The (10-10) surface of Li2BaMg2Si2 (R-3m) (3.9 Å film) was studied in PBEsol, where its surface energy equals 0.9 J/m².
Within vdW-DF-cx, the (110) surface of Hf2Zr2TiN5 (I4mm) (9.0 Å film) (remark: doubtful: it includes the strain energy of another functional's geometry) is found to have a surface energy of 1.9 J/m².
The (100) surface of BaPb2F5I (P4/nmm) (6.0 Å film) was studied in PBEsol, where its surface energy equals 0.5 J/m².
Within PBEsol, the (10-10) surface of ScMnGe (P-62m) (11.3 Å film) is found to have a surface energy of 2.1 J/m².
The (100) surface plane of Ta₄Ga₂N (#55) (10.8 Å thick layer) was studied in r2SCAN, where its surface energy equals 2.8 J/m².
Within HSE06, the (10-11) surface plane of Sr₄In₂Ga (#166) (4.8 Å thick layer) (remark: doubtful: it includes the strain energy of another functional's geometry) is found to have a surface energy of 0.6 J/m².
Within r2SCAN+rVV10, the (010) surface of NbRu3Ni2Al4 (Amm2) (4.2 Å film) is found to have a surface energy of 2.5 J/m².
The (110) surface plane of PtSi₂ (#58) (12.3 Å thick layer) was studied in HSE12+SOC (remark: doubtful: it includes the strain energy of another functional's geometry), where its surface energy equals 1.5 J/m².
Within PBEsol, the (010) surface plane of MgPb₃S₃Se (#8) (8.2 Å thick layer) is found to have a surface energy of 0.4 J/m².
Within PBEsol, the (11-20) surface plane of HfTiV₂N₄ (#160) (6.0 Å thick layer) is found to have a surface energy of 2.5 J/m².
Within PBEsol, the (110) surface of AgCu7 (P4/mmm) (3.7 Å film) is found to have a surface energy of 1.7 J/m².
Within PBEsol, the (11-20) surface plane of La₂GaTe (#166) (10.8 Å thick layer) is found to have a surface energy of 0.9 J/m².